formula; system; method; remark; result
Pt(111) with 8.4 F per nm² on its terrace; etch step *PtF5 + *F → PtF6(g) (the Pt is an adatom, and takes F from the terrace), 1.07 nm² cell; RPBE//r2SCAN+rVV10; "not checked against measurements; its electronic state is in doubt; the initial surface has a lower form; the open-shell product is less sure"; reaction energy with the separated products as the final state 0.06 eV
α-cristobalite SiO2(101) with 4.9 single silanols per nm²; "reaction O-SiH2(NEt2)* + OH → O-SiH(NEt2)* + H2O (hydrogen abstraction by a radical; following O-H* + SiH2(NEt2)2 → O-SiH2(NEt2)* + HNEt2; the grafted Si is bonded to one O of the surface), 1.63 nm² cell"; HSE06-D3(BJ)//r2SCAN+rVV10 with a CCSD(T) cluster correction; not checked against measurements; "overall reaction energy ΔE (isolated reactants → isolated products) -1.11 eV; energy change on going from infinitely separated reactants to surface-bound products, before any desorb -1.67 eV; ΔE for desorption of the volatile product 0.57 eV"
CH3N(C)CH3* → CH3N(C)CH2* + H* on Ru(0001); -; RPBE//rev-vdW-DF2; not checked against measurements; reaction energy with each species adsorbed separately 0.17 eV
surface reaction MoOCl4* + Zn* ⟶ MoOCl3* + ZnCl* on the Mo(110) slab; -; r2SCAN+rVV10//rev-vdW-DF2; this method puts whole depositions too far uphill; reaction energy with each species adsorbed separately -0.46 eV
organosilicate glass (SiCOH) with two methyl groups to three Si (modelled as Si27C18O45H54); reaction Si-O + NH3 → Si-NH2 + H-O of one molecule with one Si-O bond, at one 1.63 Å bond picked as typical, with the attacked Si bonded to 3 O and 1 C, and the leaving O to 2 Si at an angle of 148° to the bond; PBE0-D3(BJ) on r2SCAN+rVV10 geometries; "the same calculation in r2SCAN+rVV10 missed its lab check on reaction energies; the glass is a bond-switching model"; overall reaction energy from the free gas molecule and guest-free glass to the product (negative if downhill) 0.62 eV
ligand-to-surface H transfer converting Ti(CH3CH(CH2)CH3)F3* to Ti(CH3C(CH2)CH3)F3* + H* on Al3Ti(110) (Al-terminated); -; RPBE//rev-vdW-DF2; this method puts whole depositions too far uphill; reaction energy with each species adsorbed separately 0.76 eV
β-Si3N4(0001) with 6.0 × 10¹⁴ NH2/cm² and 6.0 × 10¹⁴ NH/cm²; etch step (*N)2(*NH)Si(SH) + HF(g) → (*N)2SiF(SH) + *NH2 (HF breaking the Si-N back bond (to *NH)), periodic slab with a lateral area of 1.50 nm²; HSE06-D3(BJ)//r2SCAN+rVV10; "not checked against measurements; other bonds change too"; ΔE_rxn (separated reactants → product, best site found) 1.34 eV
the reaction MoBr3* → MoBr2* + Br* on Si-terminated tetragonal MoSi2(112); -; RPBE//rev-vdW-DF2; this method puts whole depositions too far uphill; reaction energy with each species adsorbed separately -0.57 eV
Ge(110) surface covered with adsorbed hydrogen; reaction H(g) + H* → H2(g) (abstraction by a radical) at a surface Ge atom, 1.36 nm² slab cell; rev-vdW-DF2//r2SCAN+rVV10; not checked against measurements; "reaction energy ΔE, separated reactants → separated products -1.71 eV; reaction energy excluding product desorption (separated reactants to adsorbed products) -1.75 eV; energy cost of desorbing the gaseous product from the surface 0.04 eV"
the reaction O2* → 2 O* on Rh(111) precovered with 4.0 Cl per nm²; 1.01 nm² cell; optB88-vdW//rev-vdW-DF2; not checked against measurements; reaction energy with each species adsorbed separately -2.21 eV
amorphous Al2O3 surface with an OH density of 7.2 nm⁻²; "reaction Mo(CO)6 → Mo(CO)5* + CO at a full inhibitor layer of butylamine (bound by BuNH2 + OH* → C4H10N* + H2O; 3.6 per nm²), lateral cell area: 1.11 nm²"; ωB97M-V//r2SCAN+rVV10; "not checked against measurements; one patch of a glass that a learned potential made; the separated products may be too high; the slab has a lower form"; overall reaction energy, separated reactants to separated products 0.54 eV
reaction AlH(N(CH3)2)* → Al(N(CH3)2)* + H* on Al-terminated γ-TiAl(110); -; RPBE//rev-vdW-DF2; this method puts whole depositions too far uphill; reaction energy with each species adsorbed separately 0.01 eV